[r2SCAN+rVV10] YBiO2I2 (P4mm): electron effective mass for density of states calculations = 0.29 m_e, effective DOS N_c (T = 300 K) = 4e+18 cm^-3, energy separation between the two lowest conduction bands = 1.73 eV, effective mass of a hole (m*_h) = 0.72 m_e, m_h* (DOS) = 3.4 m_e, effective density of states in the valence band at 300 K = 1.5e+20 cm^-3
[r²SCAN] K4In3RuO8 (R-3m): electron effective mass for density of states calculations = 4.1 m_e, effective DOS N_c (T = 300 K) = 2.1e+20 cm^-3, gap to the next-higher conduction band in the same spin channel = 0.62 eV, effective mass of a hole (m*_h) = 6.0 m_e, m_h* (DOS) = 7.5 m_e, effective density of states in the valence band at 300 K = 5.1e+20 cm^-3
[r2SCAN+rVV10] CsMgZnCl5 (C2/c): electron effective mass for density of states calculations = 0.43 m_e, effective DOS N_c (T = 300 K) = 7.1e+18 cm^-3, energy separation between the two lowest conduction bands = 0.76 eV, effective mass of a hole (m*_h) = 4.6 m_e, m_h* (DOS) = 6.6 m_e, effective density of states in the valence band at 300 K = 4.3e+20 cm^-3
[r2SCAN+rVV10] ZrRuI6 (P31m): electron effective mass for density of states calculations = 3.2 m_e, effective DOS N_c (T = 300 K) = 1.4e+20 cm^-3, energy separation between the two lowest conduction bands = 0.08 eV, effective mass of a hole (m*_h) = 8.2 m_e, m_h* (DOS) = 18 m_e, effective density of states in the valence band at 300 K = 2e+21 cm^-3
[r2SCAN+rVV10] Ba2GdInSe5 (Cmc21): electron effective mass for density of states calculations = 0.28 m_e, effective DOS N_c (T = 300 K) = 3.7e+18 cm^-3, gap to the next-higher conduction band in the same spin channel = 0.58 eV, effective mass of a hole (m*_h) = 1.0 m_e, m_h* (DOS) = 1.3 m_e, effective density of states in the valence band at 300 K = 3.7e+19 cm^-3
[r²SCAN] Ge2SiS6 (Ibam): electron effective mass for density of states calculations = 1.7 m_e, effective DOS N_c (T = 300 K) = 5.7e+19 cm^-3, energy separation between the two lowest conduction bands = 0.13 eV, effective mass of a hole (m*_h) = 1.6 m_e, m_h* (DOS) = 2.0 m_e, effective density of states in the valence band at 300 K = 6.9e+19 cm^-3
[r²SCAN] NaLi3Si6 (Pnma): electron effective mass for density of states calculations = 2.1 m_e, effective DOS N_c (T = 300 K) = 7.5e+19 cm^-3, energy separation between the two lowest conduction bands = 0.00 eV, effective mass of a hole (m*_h) = 0.53 m_e, m_h* (DOS) = 0.73 m_e, effective density of states in the valence band at 300 K = 1.6e+19 cm^-3
[r2SCAN+rVV10] tin(II) hydroxychloride (C2/m): electron effective mass for density of states calculations = 0.69 m_e, effective DOS N_c (T = 300 K) = 1.4e+19 cm^-3, energy separation between the two lowest conduction bands = 0.29 eV, effective mass of a hole (m*_h) = 1.2 m_e, m_h* (DOS) = 3.5 m_e, effective density of states in the valence band at 300 K = 1.7e+20 cm^-3
[r2SCAN+rVV10] C22H32N12O10Zn (P-1): electron effective mass for density of states calculations = 18 m_e, effective DOS N_c (T = 300 K) = 1.9e+21 cm^-3, energy separation between the two lowest conduction bands = 0.56 eV, effective mass of a hole (m*_h) = 10 m_e, m_h* (DOS) = 6.8 m_e, effective density of states in the valence band at 300 K = 4.5e+20 cm^-3
[r2SCAN+U] Zn3Fe2O7 (Cmc21): electron effective mass for density of states calculations = 7.0 m_e, effective DOS N_c (T = 300 K) = 4.7e+20 cm^-3, gap to the next-higher conduction band in the same spin channel = 0.07 eV, effective mass of a hole (m*_h) = 2.7 m_e, m_h* (DOS) = 3.8 m_e, effective density of states in the valence band at 300 K = 1.9e+20 cm^-3
[r2SCAN+rVV10] Rb5AsS4F2 (Amm2): electron effective mass for density of states calculations = 1.1 m_e, effective DOS N_c (T = 300 K) = 2.9e+19 cm^-3, energy separation between the two lowest conduction bands = 1.56 eV, effective mass of a hole (m*_h) = 7.3 m_e, m_h* (DOS) = 8.3 m_e, effective density of states in the valence band at 300 K = 6e+20 cm^-3
[r2SCAN+rVV10] C28H22N4 (P-1): electron effective mass for density of states calculations = 1.9 m_e, effective DOS N_c (T = 300 K) = 6.4e+19 cm^-3, energy separation between the two lowest conduction bands = 0.46 eV, effective mass of a hole (m*_h) = 4.8 m_e, m_h* (DOS) = 5.6 m_e, effective density of states in the valence band at 300 K = 3.3e+20 cm^-3
[r²SCAN] PbCu(HF2)F4 (P-1): electron effective mass for density of states calculations = 2.9 m_e, effective DOS N_c (T = 300 K) = 1.3e+20 cm^-3, effective mass of a hole (m*_h) = 2.8 m_e, m_h* (DOS) = 4.6 m_e, effective density of states in the valence band at 300 K = 2.5e+20 cm^-3, E(VB) − E(VB−1) = 0.52 eV
[r2SCAN+rVV10] Rb3NaAu2Bi2 (Pm): electron effective mass for density of states calculations = 0.32 m_e, effective DOS N_c (T = 300 K) = 4.6e+18 cm^-3, energy separation between the two lowest conduction bands = 0.59 eV, effective mass of a hole (m*_h) = 1.6 m_e, m_h* (DOS) = 5.7 m_e, effective density of states in the valence band at 300 K = 3.4e+20 cm^-3
[r2SCAN+rVV10] C13H10N4O (P-1): electron effective mass for density of states calculations = 4.0 m_e, effective DOS N_c (T = 300 K) = 2e+20 cm^-3, energy separation between the two lowest conduction bands = 0.11 eV, m_h* (DOS) = 18 m_e, effective density of states in the valence band at 300 K = 1.9e+21 cm^-3, E(VB) − E(VB−1) = 0.01 eV
[r²SCAN] Ba2PuTaO6 (C2/m): electron effective mass for density of states calculations = 7.8 m_e, effective DOS N_c (T = 300 K) = 5.5e+20 cm^-3, gap to the next-higher conduction band in the same spin channel = 0.00 eV, m_h* (DOS) = 30 m_e, effective density of states in the valence band at 300 K = 4.1e+21 cm^-3, valence-band separation E_v1 − E_v2 within the VBM spin channel = 0.06 eV
[r2SCAN+rVV10] Ag2MgSnTe4 (I-42m): electron effective mass for density of states calculations = 0.10 m_e, effective DOS N_c (T = 300 K) = 8e+17 cm^-3, energy separation between the two lowest conduction bands = 1.47 eV, effective mass of a hole (m*_h) = 0.51 m_e, m_h* (DOS) = 1.1 m_e, effective density of states in the valence band at 300 K = 3.1e+19 cm^-3
[r2SCAN+U+rVV10] CsTlMoCl6 (P312): electron effective mass for density of states calculations = 6.8 m_e, effective DOS N_c (T = 300 K) = 4.4e+20 cm^-3, gap to the next-higher conduction band in the same spin channel = 1.38 eV, effective mass of a hole (m*_h) = 2.2 m_e, m_h* (DOS) = 4.7 m_e, effective density of states in the valence band at 300 K = 2.5e+20 cm^-3
[r²SCAN] AgMg2InS4 (I-42m): electron effective mass for density of states calculations = 0.25 m_e, effective DOS N_c (T = 300 K) = 3.1e+18 cm^-3, energy separation between the two lowest conduction bands = 1.48 eV, effective mass of a hole (m*_h) = 1.5 m_e, m_h* (DOS) = 3.8 m_e, effective density of states in the valence band at 300 K = 1.9e+20 cm^-3
[r²SCAN] HfFeH3 (Cmcm): electron effective mass for density of states calculations = 3.1 m_e, effective DOS N_c (T = 300 K) = 1.4e+20 cm^-3, gap to the next-higher conduction band in the same spin channel = 0.00 eV, effective mass of a hole (m*_h) = 4.6 m_e, m_h* (DOS) = 6.5 m_e, effective density of states in the valence band at 300 K = 4.1e+20 cm^-3
[r²SCAN] ZrOSe (P213): electron effective mass for density of states calculations = 3.9 m_e, effective DOS N_c (T = 300 K) = 1.9e+20 cm^-3, energy separation between the two lowest conduction bands = 0.00 eV, effective mass of a hole (m*_h) = 1.0 m_e, m_h* (DOS) = 2.0 m_e, effective density of states in the valence band at 300 K = 7.3e+19 cm^-3
[r²SCAN] KYO2 (P63/mmc): electron effective mass for density of states calculations = 1.7 m_e, effective DOS N_c (T = 300 K) = 5.6e+19 cm^-3, energy separation between the two lowest conduction bands = 0.46 eV, effective mass of a hole (m*_h) = 3.5 m_e, m_h* (DOS) = 12 m_e, effective density of states in the valence band at 300 K = 1e+21 cm^-3
[r2SCAN+U] K2NiPd3F12 (P1): electron effective mass for density of states calculations = 4.2 m_e, effective DOS N_c (T = 300 K) = 2.1e+20 cm^-3, gap to the next-higher conduction band in the same spin channel = 0.21 eV, E_CBM(opposite spin) − E_CBM = 0.05 eV, effective mass of a hole (m*_h) = 1.4 m_e, m_h* (DOS) = 3.1 m_e
[r2SCAN+rVV10] C6H10O2S (Pnma): electron effective mass for density of states calculations = 2.9 m_e, effective DOS N_c (T = 300 K) = 1.3e+20 cm^-3, energy separation between the two lowest conduction bands = 0.16 eV, effective mass of a hole (m*_h) = 7.2 m_e, m_h* (DOS) = 9.4 m_e, effective density of states in the valence band at 300 K = 7.2e+20 cm^-3
[r²SCAN] Na4P4O12·4H2O (P-1): electron effective mass for density of states calculations = 0.55 m_e, effective DOS N_c (T = 300 K) = 1e+19 cm^-3, energy separation between the two lowest conduction bands = 1.82 eV, effective mass of a hole (m*_h) = 22 m_e, m_h* (DOS) = 13 m_e, effective density of states in the valence band at 300 K = 1.1e+21 cm^-3
[r²SCAN] Ba2B5O9(OH) (P21/c): electron effective mass for density of states calculations = 0.74 m_e, effective DOS N_c (T = 300 K) = 1.6e+19 cm^-3, energy separation between the two lowest conduction bands = 0.29 eV, effective mass of a hole (m*_h) = 19 m_e, m_h* (DOS) = 16 m_e, effective density of states in the valence band at 300 K = 1.6e+21 cm^-3
[r2SCAN+U] Cu3Fe2(SeO3)6 (P21/c): electron effective mass for density of states calculations = 18 m_e, effective DOS N_c (T = 300 K) = 1.9e+21 cm^-3, gap to the next-higher conduction band in the same spin channel = 0.00 eV, effective mass of a hole (m*_h) = 16 m_e, m_h* (DOS) = 11 m_e, effective density of states in the valence band at 300 K = 8.8e+20 cm^-3
[r²SCAN] KZn4AsP2 (R-3m): electron effective mass for density of states calculations = 2.2 m_e, effective DOS N_c (T = 300 K) = 8.1e+19 cm^-3, energy separation between the two lowest conduction bands = 0.55 eV, effective mass of a hole (m*_h) = 0.53 m_e, m_h* (DOS) = 1.2 m_e, effective density of states in the valence band at 300 K = 3.3e+19 cm^-3
[r²SCAN] cubic double perovskite lead scandium tantalate: electron effective mass for density of states calculations = 0.64 m_e, effective DOS N_c (T = 300 K) = 1.3e+19 cm^-3, energy separation between the two lowest conduction bands = 0.76 eV, effective mass of a hole (m*_h) = 0.64 m_e, m_h* (DOS) = 1.4 m_e, effective density of states in the valence band at 300 K = 4.3e+19 cm^-3
[r²SCAN] Ag5BiS4 (Pmmn): electron effective mass for density of states calculations = 0.28 m_e, effective DOS N_c (T = 300 K) = 3.7e+18 cm^-3, energy separation between the two lowest conduction bands = 0.66 eV, effective mass of a hole (m*_h) = 0.55 m_e, m_h* (DOS) = 1.3 m_e, effective density of states in the valence band at 300 K = 3.5e+19 cm^-3
[r2SCAN+rVV10] C12H22N2O2S2 (P-1): electron effective mass for density of states calculations = 11 m_e, effective DOS N_c (T = 300 K) = 8.8e+20 cm^-3, energy separation between the two lowest conduction bands = 0.00 eV, effective mass of a hole (m*_h) = 8.0 m_e, m_h* (DOS) = 10 m_e, effective density of states in the valence band at 300 K = 8.1e+20 cm^-3
[r²SCAN] AcRh2O6 (P-31m): electron effective mass for density of states calculations = 10 m_e, effective DOS N_c (T = 300 K) = 8e+20 cm^-3, gap to the next-higher conduction band in the same spin channel = 0.15 eV, effective mass of a hole (m*_h) = 1.7 m_e, m_h* (DOS) = 5.8 m_e, effective density of states in the valence band at 300 K = 3.5e+20 cm^-3